The jump of one host Si atom into a neighboring Si vacancy in YSi (Cmcm) (3.84 Å jump with fractional vector 0, 0, -1) was studied in r2SCAN + a wind-force scattering model (remark: this method missed its lab check; not relaxed in its magnetic state; its sign is often wrong in transition metals), where its electron-wind parameter K = ρZ_wind for I ∥ jump vector, counted negative when the wind drives the atom along the electron flow equals -170 micro-ohm cm.